Calculated properties

| Compound | Space group | System | Method | Remark | Result |
|---|---|---|---|---|---|
| cubic Nb | #229 | interstitial ruthenium diffusion | optB86b-vdW on r²SCAN geometries | not checked against measurements | dissolution energy of Ru at the rate-limiting saddle point (reference: bulk ruthenium) 2.76 eV |
| SiHMe3 adsorbed on Si(100)-(2×1), with one H on each dimer atom | - | molecular adsorbate, areal density 0.85 nm⁻² | RPBE-D3//r²SCAN+rVV10 | not checked against measurements | adsorption energy E_ads (negative = exothermic) -0.31 eV |